Formula; Space group; Case; Theory; Theoretical band gap [eV]
Ti2MoAl3; Cmmm; (100) surface, 6.1 Å film; HSE06; 0.00
Mg₄CdBeS₃Te₃; #8; -; rSCAN; 2.27